Computed values

PET-MAD-S 1.6 (machine-learned potential) run on orthorhombic B3N2P (Imm2) finished: lowest optical phonon frequency at Γ (imaginary shown as negative) = 401.5 1/cm
WC run on cubic SrMg (Pm-3m), at p = 1 GPa finished: electronic density of states near the Fermi level (within about 0.2 eV) = 0.868 states/eV per atom, average Fermi velocity = 4.657 10⁵ m/s
DFT-PBE run on orthorhombic ZnB4Ge (Pmmm) finished: calculated energy gap = 0.00 eV
Stillinger-Weber (force field) run on hexagonal ZnTe (P63mc), biaxial ε∥ = -2%, (0001) plane finished: energy difference ΔE with respect to the unstrained lattice = 6.303 meV per atom, average in-plane stress (tensile positive) = -1.869 GPa